Simulation summary

Calculations on Al2PSb in P3m1 ((0001) in-plane biaxial strain of -1.5%) with PBE+D3(BJ) yield a strain energy of 5.177 meV/atom and a half-trace of the in-plane stress tensor (compression negative) of -2.308 GPa.
With PET-OMat-S (machine-learned potential), we obtain for AlBNAs in R3m ((0001) in-plane biaxial strain of -3%) a strain energy of 27.32 meV/atom and a half-trace of the in-plane stress tensor (compression negative) of -12.06 GPa.
Calculations on CaF2-type PtGa2 ((110) plane strained biaxially by -3%, remaining dimensions unchanged) with PBEsol (remark: doubtful) yield a strain energy of 30.55 meV/atom.
With MACE-MPA-0 (machine-learned potential), we obtain for TiP-type ZrAs in P63/mmc ((0001) plane strained biaxially by +3.6%, remaining dimensions unchanged) a strain energy of 35.79 meV/atom and a half-trace of the in-plane stress tensor (compression negative) of 7.215 GPa.
With PBEsol, we obtain for B1 CaTe ((001) plane strained biaxially by +2%, remaining dimensions unchanged) a strain energy of 7.728 meV/atom and a half-trace of the in-plane stress tensor (compression negative) of 1.899 GPa.
With PBEsol, we obtain for AlN ((0001) in-plane biaxial strain of +2.4%) a strain energy of 15.30 meV/atom and a half-trace of the in-plane stress tensor (compression negative) of 9.721 GPa.
Calculations on ZrPtGe in F-43m (-2% uniaxial strain along [110]) with SevenNet-l3i5 (machine-learned potential) yield a strain energy of 2.474 meV/atom and a stress along the uniaxial loading direction (positive for tension) of -1.923 GPa.
With PBE, we obtain for α-quartz SiO2 ((0001) in-plane biaxial strain of -1.2%) a strain energy of 1.040 meV/atom and a half-trace of the in-plane stress tensor (compression negative) of -1.087 GPa.